First-principles data

- InBi$_3$Sb$_2$Te$_9$ (Cm), isolated sheet, 1L: HSEsol+SOC (remark: doubtful) VBM depth below vacuum 5.38 eV
- TiSn2S2Te2Se2 (C2/m): PET-OMat-S (machine-learned potential) (remark: doubtful: it includes the strain energy of another functional's geometry) E$_f$ -0.45 eV per atom
- Mg2YPd4Al (R-3m), La substituting for Y, 1 in 4: optB86b-vdW DOS near E$_F$ (about ±0.4 eV) 0.421 states/eV per atom
- NiPt$_3$Co$_2$ (P4/mmm): SevenNet-l3i5 (machine-learned potential) elastic modulus C$_{44}$ 114.4 GPa, ν (Hill average) 0.323
- Sr4Ag2Cu2BiAs3 (Imm2): PET-OMat-S (machine-learned potential) VRH shear modulus G 26.76 GPa, VRH-averaged elastic modulus E 67.43 GPa, ω$_{max}$(Γ) of the simulation cell 219.5 cm-1, alloy formation enthalpy from the P$\bar{6}$m2 parent compounds Sr$_2$AgCuAs$_2$ and Sr$_2$AgCuBi$_2$ 33.50 meV atom⁻¹, ν (Hill average) 0.260, longitudinal wave velocity of the polycrystalline aggregate 3.687 km/s
- CuCa$_2$O$_3$ (Immm), $\mathrm{Y_{Ca}}$ center, doped with 10% yttrium: GGA-PBEsol DOS near E$_F$ (about ±0.4 eV) 0.174 states/eV per atom
- Ge2SSe3 (Cm), Te substituting for Se (site 3 of 3), 5.56% Te: r2SCAN+D3(BJ) calculated max. energy gap near E$_F$ 1.302 eV, calculated highest occupied to lowest unoccupied eigenvalue gap 1.302 eV
- ordered HgS$_{0.25}$Se$_{0.75}$ (P3m1), $\mathrm{As_{S}}$ center, site fraction 1/4: r²SCAN energy of substitution 1.14 eV